{"compound": "open-framework Si (Si24)", "space_group": "Cmcm, orthorhombic", "system": "+1.6% uniaxial strain parallel to [010]", "measured": "unstrained Si (diamond, Fd-3m): highest zone-centre phonon = 15.56 THz (Raman spectroscopy)", "method": "spline MEAM (force field)", "remark": "without LO-TO splitting", "highest-frequency Γ mode without LO–TO splitting [cm-1]": 567}